Calculated properties

* MoTaC₂ (20-21) (space group P6₃/mmc, No. 194): r2SCAN surface energy 2.55 J/m²
* AlZn₂AgO₄ (101) (space group I-42m, No. 121): r2SCAN surface energy 0.95 J/m²
* TiSc₂O₅ (102) (space group Pnma, No. 62): r2SCAN surface energy 0.98 J/m²
* Ga₂PtCa (112) (space group Cmcm, No. 63): r2SCAN surface energy 1.03 J/m²
* ZrSc₄N₅ (110) (space group I4/mmm, No. 139): PBEsol surface energy 1.44 J/m²
* V3Be2Si (space group Cmcm), (111) surface: r2SCAN surface energy 2.96 J/m²
* Ga₆Mn (010) (space group P2₁/m, No. 11): r2SCAN (remark: perhaps lowered by a distortion) surface energy 0.78 J/m²
* KNdTe2 (space group R-3m), (0001) surface: r2SCAN surface energy 0.39 J/m²